Calculated properties

amorphous In-Ga-Zn oxide (In:Ga:Zn = 5:1:6), O atom (bonded to 3 In; 2.62 Å from the defect) at interstitial H (charge -1; as H on metal; nearest metals Zn at 1.6 Å, In at 2.6 Å, Zn at 2.7 Å, Ga at 3.1 Å and Zn at 3.1 Å) by DFT-r2SCAN (remark: not checked against measurements; a learned potential made the glass; usually not the lowest form at this charge; includes a lasting rearrangement of the glass; without the cell's charged background, about 0.2 eV higher per unit of positive charge; with the core hole its sign may differ) → initial-state O 1s core-level binding energy shift relative to the O average in the defect-free film -0.52 eV, initial-state O 1s core-level binding energy shift relative to the same atom in the defect-free structure -0.24 eV
amorphous In-Zn oxide (In:Zn = 1:2), O atom (bonded to 4 Zn; 3.22 Å from the defect) at an O vacancy holding one H (charge -1; as H on metal; the missing O was bonded to 4 Zn; nearest metals Zn at 1.7 Å, Zn at 1.7 Å, Zn at 1.9 Å, Zn at 2.3 Å and Zn at 3.2 Å) by DFT-r2SCAN (remark: not checked against measurements; a learned potential made the glass; it may ionize in a larger cell; metals trap two of the electrons, and in HSE06 such forms are almost never as stable as charge +1; without the cell's charged background, about 0.2 eV higher per unit of positive charge; with the core hole its sign may differ) → initial-state O 1s core-level binding energy shift relative to the O average in the defect-free film -0.23 eV, initial-state O 1s core-level binding energy shift relative to the same atom in the defect-free structure -0.19 eV
non-crystalline In-Ga oxide of metal composition In:Ga = 3:1, O atom (bonded to 2 In and 1 Ga; 3.16 Å from the defect) at interstitial H (charge -1; as H on metal; nearest metals In at 1.8 Å, In at 2.1 Å, In at 2.3 Å, In at 2.8 Å and In at 3.5 Å) by DFT-r2SCAN (remark: not checked against measurements; a learned potential made the glass; usually not the lowest form at this charge; without the cell's charged background, about 0.2 eV higher per unit of positive charge; with the core hole its sign may differ) → initial-state O 1s core-level binding energy shift relative to the O average in the defect-free film -0.03 eV, initial-state O 1s core-level binding energy shift relative to the same atom in the defect-free structure 0.03 eV
InGaZnO4 (amorphous, quench rate = 3 K/ps), O atom (bonded to 2 In and 1 Ga; to 2 In and 2 Ga without the defect; 1.45 Å from the defect) at an O vacancy (charge +2; the missing O was bonded to 2 In and 1 Ga; nearest metals In at 2.0 Å, Ga at 2.1 Å, Ga at 2.5 Å, In at 2.7 Å and Ga at 3.3 Å) by DFT-r2SCAN (remark: not checked against measurements; a learned potential made the glass; without the cell's charged background, about 0.2 eV higher per unit of positive charge; with the core hole its sign may differ) → initial-state O 1s core-level binding energy shift relative to the O average in the defect-free film 0.03 eV, initial-state O 1s core-level binding energy shift relative to the same atom in the defect-free structure 0.16 eV
a-InGaZnO (In:Ga:Zn = 3:1:1), O atom (bonded to 3 In and 1 Ga; 3.15 Å from the defect) at interstitial H (charge -1; as H on metal; nearest metals In at 1.7 Å, Ga at 2.4 Å, Ga at 2.9 Å, In at 2.9 Å and In at 3.2 Å) by DFT-r2SCAN (remark: not checked against measurements; a learned potential made the glass; usually not the lowest form at this charge; without the cell's charged background, about 0.2 eV higher per unit of positive charge; with the core hole its sign may differ) → initial-state O 1s core-level binding energy shift relative to the O average in the defect-free film 0.15 eV, initial-state O 1s core-level binding energy shift relative to the same atom in the defect-free structure -0.13 eV
a-InGaZnO (In:Ga:Zn = 3:1:2), O atom (bonded to 1 In, 1 Ga and 2 Zn; 2.97 Å from the defect) at interstitial H (charge +1; as a hydroxyl; nearest metals Zn at 2.3 Å, Zn at 2.5 Å, Zn at 2.8 Å, Ga at 3.1 Å and Zn at 3.1 Å) by DFT-r2SCAN (remark: not checked against measurements; a learned potential made the glass; without the cell's charged background, about 0.2 eV higher per unit of positive charge; with the core hole its sign may differ) → initial-state O 1s core-level binding energy shift relative to the O average in the defect-free film 0.39 eV, initial-state O 1s core-level binding energy shift relative to the same atom in the defect-free structure -0.19 eV
am-In2O3, O atom (bonded to 4 In; 3.44 Å from the defect) at interstitial H (charge -1; as a hydroxyl; nearest metals In at 2.6 Å, In at 2.7 Å, In at 2.8 Å, In at 2.8 Å and In at 2.9 Å) by DFT-r2SCAN (remark: not checked against measurements; a learned potential made the glass; metals trap two of the electrons, and in HSE06 such forms are almost never as stable as charge +1; includes a lasting rearrangement of the glass; without the cell's charged background, about 0.2 eV higher per unit of positive charge; with the core hole its sign may differ) → initial-state O 1s core-level binding energy shift relative to the O average in the defect-free film -0.19 eV, initial-state O 1s core-level binding energy shift relative to the same atom in the defect-free structure -0.11 eV
amorphous In-Zn oxide (In:Zn = 1:1), O atom (bonded to 1 In and 2 Zn; to 2 In and 2 Zn without the defect; 2.84 Å from the defect) at an O vacancy with one H 3.4 Å away (charge -1; as H on metal; the missing O was bonded to 3 In and 1 Zn; the metals nearest to the vacant site are Zn at 1.6 Å, In at 1.9 Å, In at 1.9 Å, In at 2.8 Å and In at 3.4 Å) by DFT-r2SCAN (remark: not checked against measurements; a learned potential made the glass; it may ionize in a larger cell; metals trap two of the electrons, and in HSE06 such forms are almost never as stable as charge +1; without the cell's charged background, about 0.2 eV higher per unit of positive charge; with the core hole its sign may differ) → initial-state O 1s core-level binding energy shift relative to the O average in the defect-free film -0.29 eV, initial-state O 1s core-level binding energy shift relative to the same atom in the defect-free structure 0.03 eV